B2 cobalt aluminide (space group Pm-3m, cubic), sheared by +2.4% between the [110] and [001] axes by DFT (PBEsol) (remark: without LO-TO splitting) => top optical phonon 358 cm⁻¹
barium copper sulfide (BaCu2S2) (space group I41/amd, tetragonal) by r2SCAN meta-GGA => calculated smallest direct gap 1.806 eV [experimental value: BaCu2S2 (α, Pnma): band gap 2.3 eV]
potassium gold cobalt oxide (K2AuCoO4) (space group Pm, monoclinic) by HSE06 hybrid DFT => net moment 0.00 μB per atom
TiNbAlC (space group P-3m1) by optB86b-vdW => volume 14.3 Å³ per atom
vanadium aluminum oxide (VAlO2) (space group R-3m, rhombohedral) by DFT (PBEsol) => bulk modulus 186 GPa
strontium europium iridium germanide (SrEuIr4Ge4) (space group Cmmm, orthorhombic) by DFT (PBEsol) => longitudinal speed of sound in a polycrystal 4.374 km/s, transverse speed of sound in a polycrystal 2.553 km/s, elastic Debye temperature 320.3 K
Cu4ZnAl (space group C2/m) by HSE06 hybrid DFT => density of states within about 0.2 eV of the Fermi level 0.217 states/eV per atom
scandium thallium indium telluride (Sc3Tl2InTe6) (space group C2/m, monoclinic) by MS0 => volume 31.4 Å³ per atom
cadmium zinc selenide (CdZn2Se3) (space group P3m1, trigonal), P = 1.5 GPa by HSE06 hybrid DFT => lattice constant a 4.090 Å, lattice constant c 10.11 Å, density 5.443 g/cm³, mean distance to the nearest neighbour 2.476 Å, shortest distance from Se to its first shell of neighbours 2.441 Å, longest distance from Se to its first shell of neighbours 2.623 Å
barium gold copper phosphide (Ba2AuCuP2) (space group P-6m2, hexagonal) by r2SCAN-L => energy of formation -0.90 eV per atom
Ca6Se3O2 (space group C2/m, monoclinic), (001)-plane biaxial strain: -0.5% by r2SCANh => calculated band gap 0.69 eV
CuPt-ordered GaAlAs2 (space group R3m) by M05 => calculated band gap 2.45 eV